Computed values

Formula & Symmetry & System & Method & Remark & Result \\
\hline
Co2AlSi2 & P-3m1 & As substituting for Al, 1 in 6 & SOGGA & - & near-Fermi-level density of states (DOS, window half-width ≈ 0.4 eV) 0.275 states/eV per atom \\
hexagonal Ge2 Ru6 Si1 & P$\bar{6}$2m, #189 & - & r2SCAN+rVV10 & - & near-Fermi-level density of states (DOS, window half-width ≈ 0.4 eV) 1.141 states/eV per atom \\
triclinic Ca4 Cu1 & P$\bar{1}$, #2 & neutral boron interstitial defect, supercell of 30 atoms & DFT-LDA & - & near-Fermi-level density of states (DOS, window half-width ≈ 0.4 eV) 1.028 states/eV per atom \\
orthorhombic Al2 B2 Fe2 Pd1 & Cmmm, #65 & neutral boron-site vacancy, supercell of 35 atoms & hybrid DFT (HSE06) & - & near-Fermi-level density of states (DOS, window half-width ≈ 0.4 eV) 0.211 states/eV per atom; spin polarisation near the Fermi level 3.75 %; maximum spin magnetic moment on a single atom 2.005 μ_B \\
tetragonal B2 Be1 Mg2 Rh5 & P4/mbm, #127 & carbon substitutional on boron, 1 in every 8 substituted & DFT (PBEsol) & - & near-Fermi-level density of states (DOS, window half-width ≈ 0.4 eV) 0.339 states/eV per atom \\
orthorhombic Ir1 Rh2 W1 & Amm2, #38 & - & HISS & - & near-Fermi-level density of states (DOS, window half-width ≈ 0.4 eV) 0.452 states/eV per atom \\
YNbSn & P4/nmm & neutral Nb-on-Y antisite, 24-atom cell & SCAN+rVV10 & - & near-Fermi-level density of states (DOS, window half-width ≈ 0.4 eV) 0.720 states/eV per atom \\
trigonal N3 Ti2 Zr1 & P$\bar{3}$m1, #164 & neutral nitrogen-site vacancy (site 2 of 4), supercell of 48 atoms & DFT (r2SCAN) & - & near-Fermi-level density of states (DOS, window half-width ≈ 0.4 eV) 0.385 states/eV per atom \\
orthorhombic Cu1 Ga2 Sc1 & Cmcm, #63 & - & DFT (r2SCAN) & - & near-Fermi-level density of states (DOS, window half-width ≈ 0.4 eV) 0.371 states/eV per atom \\
tetragonal Bi4 Sc5 Te1 & I4/m, #87 & neutral oxygen interstitial defect, supercell of 30 atoms & DFT (r2SCAN) & - & near-Fermi-level density of states (DOS, window half-width ≈ 0.4 eV) 0.237 states/eV per atom \\
rhombohedral S2 Ta1 & R$\bar{3}$m, #166 & lead substitutional on tantalum, 1 in every 8 substituted & r2SCAN+D3(BJ) & - & near-Fermi-level density of states (DOS, window half-width ≈ 0.4 eV) 0.441 states/eV per atom \\
monoclinic C11 N1 O3 Zr15 & Cm, #8 & - & DFT (r2SCAN) & - & near-Fermi-level density of states (DOS, window half-width ≈ 0.4 eV) 0.287 states/eV per atom \\
MnFe2Si & Fm-3m & Na substituting for Si, 1 in 8 & DFT (PBEsol) & - & near-Fermi-level density of states (DOS, window half-width ≈ 0.4 eV) 0.797 states/eV per atom; spin polarisation near the Fermi level 78.77 %; total spin magnetic moment of the cell 21 μ_B; maximum spin magnetic moment on a single atom 2.455 μ_B \\
trigonal Al2 Mg3 Pd4 & P$\bar{3}$m1, #164 & neutral magnesium-on-aluminum antisite, supercell of 36 atoms & r2SCAN+SOC & - & near-Fermi-level density of states (DOS, window half-width ≈ 0.4 eV) 0.358 states/eV per atom \\
tetragonal Mg1 Rh2 W1 & P4/mmm, #123 & - & N12 & - & near-Fermi-level density of states (DOS, window half-width ≈ 0.4 eV) 0.625 states/eV per atom \\
hexagonal Al1 Cu1 Ti1 & P$\bar{6}$m2, #187 & - & SOGGA11 & - & near-Fermi-level density of states (DOS, window half-width ≈ 0.4 eV) 0.778 states/eV per atom \\
hexagonal Cu3 Sn1 & P6$_{3}$/mmc, #194 & palladium substitutional on tin, 1 in every 6 substituted & DFT (r2SCAN) & - & near-Fermi-level density of states (DOS, window half-width ≈ 0.4 eV) 0.284 states/eV per atom \\
orthorhombic Al3 Ir1 Sc4 & Pmmm, #47 & neutral scandium-on-aluminum antisite (next to 6 Al and 8 Sc), supercell of 32 atoms & DFT (PBEsol) & - & near-Fermi-level density of states (DOS, window half-width ≈ 0.4 eV) 0.600 states/eV per atom \\
hexagonal Ge3 Ni1 Y2 & P6/mmm, #191 & neutral germanium-site vacancy, supercell of 24 atoms & DFT (PBEsol) & - & near-Fermi-level density of states (DOS, window half-width ≈ 0.4 eV) 0.478 states/eV per atom \\
hexagonal Co1 La1 Ni1 & P$\bar{6}$m2, #187 & - & MVS & doubtful: the average over energy may be far from the value at the Fermi level itself, and can even change the other way & near-Fermi-level density of states (DOS, window half-width ≈ 0.4 eV) 1.270 states/eV per atom \\
Sc4BiAs2 & P21/m & Pb substituting for Bi, 1 in 4 & vdW-DF2 & - & near-Fermi-level density of states (DOS, window half-width ≈ 0.4 eV) 0.687 states/eV per atom \\
MgZr2Pt2 & P4/mbm & - & hybrid DFT (HSE06) & - & near-Fermi-level density of states (DOS, window half-width ≈ 0.4 eV) 0.536 states/eV per atom \\
TiPt4Au4 & Cm & - & r2SCAN+SOC & - & near-Fermi-level density of states (DOS, window half-width ≈ 0.4 eV) 0.395 states/eV per atom \\
orthorhombic As3 Cu4 Ge1 Sr2 & C222, #21 & hafnium substitutional on strontium, 1 in every 6 substituted & WC & - & near-Fermi-level density of states (DOS, window half-width ≈ 0.4 eV) 0.234 states/eV per atom \\